DFT results

We ran r2SCAN meta-GGA on Ti5Ir6Al [Immm, No. 71] and found that its ωp is 3.63 eV, its vF,rms is 3.70 ×10⁵ m/s, its product of electrical resistivity ρ and carrier mean free path λ is 17.2 ×10⁻¹⁶ Ω m², its minimum unscreened plasma frequency is 1.95 eV, its maximum plasma energy ħω_p is 5.30 eV and its resistivity × MFP along the best axis is 8.82 ×10⁻¹⁶ Ω m². When C10H10Cl2N2O4 [P21/c, No. 14] is calculated with r2SCAN+rVV10, the electron effective mass me* along the b direction is 1.1 m_0 and the effective electron mass in the c direction is 13 m_0. We ran r2SCAN+rVV10 on CsRbTeSe3 [C2/m] and found that its Cs-site Vzz is 6.64 ×10²¹ V/m², its quadrupole asymmetry parameter for cesium is 0.21, its absolute value of the nuclear quadrupole coupling constant of cesium is 0.550 MHz, its max. NQR freq. (Cs) is 0.117 MHz, its Rb-site Vzz is 4.58 ×10²¹ V/m² and its quadrupole asymmetry parameter for rubidium is 0.58. We ran r2SCAN+rVV10 on Y4Bi3Se [Cmmm] and found that its 4d-projected local density of states at the Fermi level per eV per yttrium atom is 0.43, its 6s-projected local density of states at the Fermi level per eV per bismuth atom is 0.002, its 6p-projected local density of states at the Fermi level per eV per bismuth atom is 0.076 and its 4p-projected local density of states at the Fermi level per eV per selenium atom is 0.046.